1. NaLiAu in Pnma, #62: DFT-r2SCAN least plasma energy over polarisations 3.73 eV, share of sunlight that a flat surface absorbs 30 %, plasmonic quality −ε1/ε2 at 633 nm 1.99, reflectance at 633 nm 78 %, transmittance of daylight through a film 10 nm thick 62 %
2. PdCu4Ga2 in R-3m, #166, wavelength: 800, thickness: 10: DFT-PBEsol least plasma energy over polarisations 7.41 eV, ratio of the second-greatest to the greatest of the three principal plasma energies 1, reflectance at 800 nm 89 %, plasmonic quality −ε1/ε2 at 800 nm 3.97, lightness L* 78, redness a* 9
3. Pt4Al5Si3 in I-42m: DFT-r2SCAN least plasma energy over polarisations 5.89 eV, share of sunlight that a flat surface absorbs 26 %, plasmonic quality −ε1/ε2 at 532 nm 1.25, reflectance at 532 nm 57 %, transmittance of daylight through a film 10 nm thick 71 %, contrast of the reflectance between polarisations at 532 nm 2 points
4. TaNbN2Br2 in Pmm2: r2SCAN+rVV10 least plasma energy over polarisations 0.28 eV, share of sunlight that a flat surface absorbs 59 %, plasmonic quality −ε1/ε2 at 633 nm 0.00, reflectance at 633 nm 45 %
5. strontium diazenide (SrN2) in I4/mmm, #139: DFT-r2SCAN least plasma energy over polarisations 4.28 eV, share of sunlight that a flat surface absorbs 14 %, plasmonic quality −ε1/ε2 at 633 nm 8.60, reflectance at 633 nm 91 %, transmittance of daylight through a film 10 nm thick 86 %
6. BaBeP in P-6m2, #187, wavelength: 800, thickness: 10: DFT-PBEsol least plasma energy over polarisations 2.70 eV, reflectance at 800 nm 37 %, plasmonic quality −ε1/ε2 at 800 nm 0.00, lightness L* 64, redness a* 4, yellowness b* 14
7. RaBaCu4As4 in Cmmm, wavelength: 633, thickness: 10: DFT-PBEsol least plasma energy over polarisations 3.46 eV, ratio of the second-greatest to the greatest of the three principal plasma energies 1, width of the clear window above the lowest plasmon 0.00 eV, reflectance at 633 nm 37 %, plasmonic quality −ε1/ε2 at 633 nm 0.00, lightness L* 66
8. KOs2O6 in P-1: DFT-r2SCAN least plasma energy over polarisations 1.48 eV, share of sunlight that a flat surface absorbs 56 %, plasmonic quality −ε1/ε2 at 633 nm 0.17, reflectance at 633 nm 42 %, transmittance of daylight through a film 10 nm thick 66 %, contrast of the reflectance between polarisations at 633 nm 34 points
9. LuTe in P-6m2: r2SCAN+rVV10 least plasma energy over polarisations 2.83 eV, share of sunlight that a flat surface absorbs 65 %, plasmonic quality −ε1/ε2 at 633 nm 0.00, reflectance at 633 nm 35 %, transmittance of daylight through a film 10 nm thick 42 %, contrast of the reflectance between polarisations at 633 nm 1 points
10. Sr4NiPd in Pmc21, #26, wavelength: 633, thickness: 10: DFT-PBEsol least plasma energy over polarisations 1.77 eV, ratio of the second-greatest to the greatest of the three principal plasma energies 0.89, reflectance at 633 nm 58 %, plasmonic quality −ε1/ε2 at 633 nm 0.57, lightness L* 78, redness a* 1
11. SrMgAu in Pnma, #62: DFT-r2SCAN least plasma energy over polarisations 3.35 eV, share of sunlight that a flat surface absorbs 32 %, plasmonic quality −ε1/ε2 at 350 nm 0.99, reflectance at 350 nm 55 %, transmittance of daylight through a film 10 nm thick 31 %, contrast of the reflectance between polarisations at 350 nm 15 points
12. Sr2PdSiC6 in R3m, #160, wavelength: 800, thickness: 10: DFT-PBEsol least plasma energy over polarisations 1.07 eV, reflectance at 800 nm 64 %, plasmonic quality −ε1/ε2 at 800 nm 0.97, lightness L* 78, redness a* 1, yellowness b* 22
13. CaCu3Ga2 in Cmmm, #65, wavelength: 555, thickness: 10: DFT-PBEsol least plasma energy over polarisations 5.60 eV, ratio of the second-greatest to the greatest of the three principal plasma energies 0.92, reflectance at 555 nm 61 %, plasmonic quality −ε1/ε2 at 555 nm 0.60, lightness L* 82, redness a* -1
14. LiSc2O3 in Immm, #71: DFT-r2SCAN least plasma energy over polarisations 3.58 eV, share of sunlight that a flat surface absorbs 47 %, plasmonic quality −ε1/ε2 at 633 nm 0.87, reflectance at 633 nm 57 %, transmittance of daylight through a film 10 nm thick 85 %, contrast of the reflectance between polarisations at 633 nm 40 points
15. KCu2S2 in I4/mmm, #139: r2SCAN+rVV10 least plasma energy over polarisations 1.40 eV, share of sunlight that a flat surface absorbs 69 %, plasmonic quality −ε1/ε2 at 1064 nm 2.26, reflectance at 1064 nm 59 %, transmittance of daylight through a film 10 nm thick 71 %, contrast of the reflectance between polarisations at 1064 nm 78 points
16. HfB12 in Fm-3m, wavelength: 633, thickness: 10: DFT-r2SCAN least plasma energy over polarisations 6.75 eV, width of the clear window above the lowest plasmon 0.00 eV, reflectance at 633 nm 45 %, plasmonic quality −ε1/ε2 at 633 nm 0.70, lightness L* 55, redness a* 19